DFT results

At the r²SCAN+U level, Co10Ge3O16 [R-3m] (temp. 600 K) shows a frequency at 50% cumulative lattice thermal conductivity of 83 cm-1 and a frequency at 90% cumulative lattice thermal conductivity of 166 cm-1.

At the r²SCAN+SOC level, pyrite-type ZnSe2 [Pa-3] (remark: The undoped crystal's own electrons and holes change the coefficient by 10 μV/K or more up to 10¹⁸ per cm³ at 900 K, and the second set's often at heavier doping and lower temperature too. Those values hang on the gap, and on giving electrons and holes the same relaxation time. r2SCAN usually makes a gap too narrow. HSE06 gives these bands a gap of 1.64 eV) shows an equilibrium electron-hole pair density of the undoped crystal at 600 K of 3e+15 cm⁻³ and an equilibrium electron-hole pair density of the undoped crystal at 900 K of 2.3e+17 cm⁻³.

According to r²SCAN+rVV10, RuLiCs2Cl6 [P-3m1] has a constant-volume specific heat capacity at 298 K of 0.399 kJ/(kg K).

At the r²SCAN+U level, MoNbMg2O6 [R3] (temp. 600 K) shows a lattice thermal conductivity (kL) of 4.3 W m-1 K-1, a κL (isotopically pure) of 4.3 W m-1 K-1, a κph with boundary scattering for 100 nm grains of 3.4 W m-1 K-1, a thermal diffusivity α (lattice only) of 1.2 mm²/s, an isochoric heat capacity per unit volume of 3.46 MJ/(m³ K) and an anharmonic linewidth/frequency (heat-capacity-weighted, %) of 4.2.

At the r²SCAN and r²SCAN+rVV10 level, Tl5Se2I [I4/mcm] shows an optical permittivity ε_opt of 11.1, an ε_ionic of 22.5, a n of 3.34, a birefringence δ of 0.141, a normal-incidence reflectance below the band gap of 0.291 and an electronic polarisability of 46.8 Å³ per formula unit.

According to r²SCAN, Al2GeS [I-42d] (remark: signs depend on the cell's orientation) has a d14 (SHG) of -34.1 pm/V.

At the r²SCAN+SOC level, free carriers (electrons) in BiSbS3 [Pnma] (remark: The undoped crystal's own electrons and holes change the coefficient by 10 μV/K or more up to 10¹⁸ per cm³ at 900 K, and the second set's often at heavier doping and lower temperature too. Those values hang on the gap, and on giving electrons and holes the same relaxation time. r2SCAN usually makes a gap too narrow. HSE06 gives these bands a gap of 1.39 eV) shows a S (900 K, doping 1e+18 cm⁻³) of -552 μV/K, a S (900 K, doping 1e+19 cm⁻³) of -414 μV/K, a S (900 K, doping 1e+20 cm⁻³) of -221 μV/K and a S (900 K, doping 1e+21 cm⁻³) of -59 μV/K.

At the r²SCAN level, TiZnTeO6 [P-31c] shows a root mean square atomic displacement (O, ∥ c, 298 K) of 0.078 Å and a root mean square atomic displacement (O, ⊥ c, 298 K) of 0.077 Å.

At the r²SCAN level, IrBaNaH6 [F-43m] shows a max. polar LO freq. of 1734 cm-1.

At the r²SCAN+SOC level, free carriers (electrons) in Cr2ScRbO8 [C2/m] shows a S (900 K, doping 1e+18 cm⁻³) of -762 μV/K, a S (900 K, doping 1e+19 cm⁻³) of -564 μV/K, a S (900 K, doping 1e+20 cm⁻³) of -368 μV/K and a S (900 K, doping 1e+21 cm⁻³) of -184 μV/K.

At the r²SCAN+rVV10 level, BiCaSr2N [P4/mmm] (temp. 300 K) shows a lattice thermal conductivity (kL) of 3.4 W m-1 K-1, a κL (isotopically pure) of 3.4 W m-1 K-1, a κph with boundary scattering for 100 nm grains of 2.8 W m-1 K-1, a thermal diffusivity α (lattice only) of 2.3 mm²/s, an isochoric heat capacity per unit volume of 1.47 MJ/(m³ K) and an anharmonic linewidth/frequency (heat-capacity-weighted, %) of 2.4.

At the HSE06+SOC level, hole transport in YBaGe4N7 [P6_3mc] shows a S (600 K, doping 1e+18 cm⁻³) of 766 μV/K, a S (600 K, doping 1e+19 cm⁻³) of 568 μV/K, a S (600 K, doping 1e+20 cm⁻³) of 369 μV/K and a S (600 K, doping 1e+21 cm⁻³) of 171 μV/K.

According to r²SCAN+rVV10, ZnLiPSe4 [I-4] has a constant-volume specific heat capacity at 298 K of 0.376 kJ/(kg K).

According to r²SCAN, Y2VIr3 [R-3m] has a ħω_max of 33 meV.

At the r²SCAN+rVV10 level, Ba3LaS4 [P2/c] (remark: without LO-TO splitting) shows a highest optical phonon frequency at Γ of 241 cm-1.

At the r²SCAN level, Ni4LaB [P6/mmm] shows a plasma frequency of 3.4 eV, a vF,rms of 0.37 ×10⁶ m/s, a logarithmic moment ωln of the Eliashberg function of 18 meV, a coupling-weighted RMS phonon energy of 26 meV, an electron-phonon coupling constant λ times mean square phonon energy of 180 meV² and a phonon energy at which the cumulative electron-phonon coupling λ(ω) reaches half its total of 17 meV.

According to r²SCAN+rVV10, Ca2Sr2Sb2O [I4/mmm] (temp. 300 K) has a v_median of heat carriers along the axis of largest κ of 2.1 km/s and a median phonon lifetime (heat-carrying modes, κ_max direction) of 10 ps.

At the r²SCAN level, LiCa2C3H [P4/mbm] shows an energy above the hull (EAH) of 0.0 meV atom⁻¹, an E_coh of 4.80 eV per atom and a mass per unit volume of 2.38 g/cm³.

According to HSE06+SOC, free carriers (electrons) in Ti2BaO5 [C2/m] has a S (300 K, doping 1e+18 cm⁻³) of -492 μV/K, a S (300 K, doping 1e+19 cm⁻³) of -296 μV/K, a S (300 K, doping 1e+20 cm⁻³) of -125 μV/K and a S (300 K, doping 1e+21 cm⁻³) of -32 μV/K.

At the r²SCAN level, alpha-ZrS2O8 shows an enthalpy of formation of -2.0 eV per atom. Experimentally, it has a formation enthalpy of -2217.1 kJ/mol, or -2.089 eV/atom (298 K).

At the r²SCAN and HSE06 level, Fe2BaOS2 [Pmmn] shows a total (electronic + ionic) dielectric constant of 13.

According to r²SCAN, CdCN2 [R-3m] has an rms atomic displacement of cadmium per Cartesian direction at 298 K of 0.095 Å, an rms atomic displacement of carbon per Cartesian direction at 298 K of 0.093 Å and an rms atomic displacement of nitrogen per Cartesian direction at 298 K of 0.106 Å.

According to r²SCAN, Fe2Cu2Sr3O5S2 [I4/mmm] has a constant-volume specific heat capacity at 298 K of 0.470 kJ/(kg K).

At the r²SCAN+U level, NiSnF4 [P-1] shows a highest lattice vibrational frequency of 515 cm-1, a highest LO phonon frequency at Γ of 510 cm-1, an arithmetic mean of the phonon frequencies of 238 cm-1, a Debye temperature ΘD based on the mean phonon frequency ⟨ω⟩ of 457 K, a widest phononic band gap of 0 cm-1 and a vibrational zero-point energy of 44.3 meV atom⁻¹.